DFT results

crystal, space group, functional, result
LiTl3Te2Se6, "C2/m, no. 12", r²SCAN+rVV10, mh* along [10−1] 0.14 m₀; hole eff. mass (6° from [101]) 0.29 m₀; hole effective mass along b 0.30 m₀
(C2H6OS)(CHBr3), "Cc, no. 9", r²SCAN+rVV10, hole eff. mass (3° from [10−1]) 3.5 m₀; hole eff. mass (17° from [101]) 7.7 m₀; hole effective mass along b 47 m₀